Calculated properties

At the vdW-DF2 level, tetragonal LuPb2(100) (space group I4/mmm) (9.6 Å thick film) shows a density of states N(E) averaged over approximately EF ± 0.2 eV of 1.015 states/eV per atom. According to r²SCAN, a (001) thin film of TiNiCu2 (~10 Å slab cut parallel to the {001} planes of the tetragonal parent structure) has a density of states N(E) averaged over approximately EF ± 0.2 eV of 0.681 states/eV per atom. According to HSE06, hexagonal Sc3Pd2In3 (space group P-62m) has a density of states N(E) averaged over approximately EF ± 0.2 eV of 0.465 states/eV per atom. At the HSE06 level, cubic BaPdIn(001) (space group P213) (10.7 Å thick film) shows a density of states N(E) averaged over approximately EF ± 0.2 eV of 0.520 states/eV per atom. At the r2SCAN-L level, cubic Ti2WAl (space group Fm-3m) shows a density of states N(E) averaged over approximately EF ± 0.2 eV of 0.685 states/eV per atom and a mean Fermi speed of 3.156 10⁵ m/s. At the PBEsol level, orthorhombic Pd3Cu2In(010) (space group Cmmm) (18.5 Å thick film) shows a density of states N(E) averaged over approximately EF ± 0.2 eV of 0.289 states/eV per atom. According to r²SCAN, cubic ScAgCuIn(110) (space group F-43m) (13.8 Å thick film) has a density of states N(E) averaged over approximately EF ± 0.2 eV of 0.501 states/eV per atom. At the OFR2 level, NbMo2 (space group P-3m1) shows a density of states N(E) averaged over approximately EF ± 0.2 eV of 0.580 states/eV per atom. According to r²SCAN, a (001) thin film of ZnInGa (thickness: approx. 12 Å, indexing: ordered cell, substitution: Pb for outermost Ga) has a density of states N(E) averaged over approximately EF ± 0.2 eV of 0.363 states/eV per atom. At the r²SCAN level, monoclinic ordered TiW0.5Mo0.5C2(010) (space group C2/m) (6.1 Å thick film) shows a density of states N(E) averaged over approximately EF ± 0.2 eV of 0.452 states/eV per atom. At the LDA level, tetragonal ZrBi(001) (space group P4/nmm) (12.5 Å thick film) shows a density of states N(E) averaged over approximately EF ± 0.2 eV of 0.640 states/eV per atom. At the PBEsol level, tetragonal CaPdMnGe2(100) (space group I-4m2) (8.3 Å thick film) shows a density of states N(E) averaged over approximately EF ± 0.2 eV of 0.464 states/eV per atom and a highest spin magnetic moment among all atomic sites of 3.419 μB. According to mBEEF, orthorhombic Nb2Pd(100) (space group Fmmm) (3.6 Å thick film) has a density of states N(E) averaged over approximately EF ± 0.2 eV of 1.238 states/eV per atom. At the HSE06 level, tetragonal Pt5NiGeSi2(100) (space group I-4m2) (7.8 Å thick film) (remark: doubtful) shows a density of states N(E) averaged over approximately EF ± 0.2 eV of 0.300 states/eV per atom. At the PBEsol level, cubic MgRuIrGe(110) (space group F-43m) (8.5 Å thick film) shows a density of states N(E) averaged over approximately EF ± 0.2 eV of 0.779 states/eV per atom. At the AM05 level, cubic Ba2ZnIn (space group Fm-3m) shows a density of states N(E) averaged over approximately EF ± 0.2 eV of 0.754 states/eV per atom and a mean Fermi speed of 4.861 10⁵ m/s. According to HSE06, the (100) surface of Mg3La2Pd2 (space group C2/m) (14.4 Å film) has a density of states N(E) averaged over approximately EF ± 0.2 eV of 0.536 states/eV per atom. According to LDA, the (100) surface of Cu2FeSnS4 (space group I-42m) (5.4 Å film) (remark: not the ground state) has a density of states N(E) averaged over approximately EF ± 0.2 eV of 0.676 states/eV per atom, a spin polarization near EF of -6.35 % and a highest spin magnetic moment among all atomic sites of 2.442 μB. According to r2SCAN+SOC, trigonal AgAl5 (space group P-3m1) has a density of states N(E) averaged over approximately EF ± 0.2 eV of 0.361 states/eV per atom. At the OFR2 level, orthorhombic MgY2 (space group Cmcm) shows a density of states N(E) averaged over approximately EF ± 0.2 eV of 1.153 states/eV per atom. According to PBEsol, ZrTi4Fe5 (space group P4/mmm) has a density of states N(E) averaged over approximately EF ± 0.2 eV of 0.442 states/eV per atom, a Hill-averaged shear modulus GH of 88.67 GPa, a Young's modulus (Voigt–Reuss–Hill average) of 231.9 GPa, a C11 of 380.7 GPa, a C12 of 99.04 GPa and a C13 of 119.5 GPa. According to SOGGA, tetragonal NiAl4 (space group I4/mmm) has a density of states N(E) averaged over approximately EF ± 0.2 eV of 0.335 states/eV per atom. At the SCAN+rVV10 level, a (110) thin film of TiTaMnIr (about 9 Å thick, with cobalt in place of the outermost iridium) (remark: doubtful) shows a density of states N(E) averaged over approximately EF ± 0.2 eV of 0.614 states/eV per atom, a spin polarization near EF of -47.13 % and a highest spin magnetic moment among all atomic sites of 2.551 μB. At the HSE06 level, a (001) thin film of TaRh2 (ca. 12 Å thick) shows a density of states N(E) averaged over approximately EF ± 0.2 eV of 0.358 states/eV per atom.